Calculated properties

According to r2SCAN on r2SCAN+rVV10 geometries, a surface Hf atom (bonded to 6 O, and to O of the adsorbate; 1.9 Å below the adsorbate-free surface's top heavy atom; one of 2 alike) beside the adsorbed product of the step Cr(CO)6 → Cr(CO)5* + CO on (-111)-oriented monoclinic HfO2 after surface hydroxylation (2.3 × 10¹⁴ terminal and 2.3 × 10¹⁴ bridging OH groups/cm²) (adsorption density 0.76 nm⁻²) (remark: the product may have lower forms; less sure, as electrons probably drifted into a level that the hole pulls down) has a Hf Bader charge (core-hole state, incl. hole charge) of 2.79 e.